subsurface P interstitial at the Si-terminated CoSi2(111) surface (areal phosphorus concentration 2.0 nm⁻², lowest-energy configuration with the atom in the first 2.58 Å below the surface) was studied in r²SCAN+rVV10 on rescaled rev-vdW-DF2 geometries (remark: the same calculation in rev-vdW-DF2 missed its lab check on pure metals; the thin clean slab is slightly more stable with its upper planes slid; metastable, as a structure with a displaced host atom lies over 1 eV lower), where its absorption energy (P taken from gaseous PH3 minus 3/2 H2, negative if exothermic) equals 2.97 eV and its energy relative to P on the surface equals 3.51 eV.